Calculated properties

| Compound | System | Theory | Remark | ⁶⁷Zn quadrupole coupling constant (C_Q) [MHz] |
|---|---|---|---|---|
| amorphous InGaZnO4 of low density (5.53 g/cm³) | Zn atom (bonded to 4 O and 1 H; to 4 O without the defect; 2.18 Å from the defect) at interstitial H (charge -1; as H on metal; nearest metals In at 1.9 Å, In at 2.0 Å, Zn at 2.2 Å, Ga at 3.2 Å and Zn at 3.3 Å) | LAK on r2SCAN geometries | such values missed their lab check; a learned potential made the glass; usually not the lowest form at this charge | -17.1 |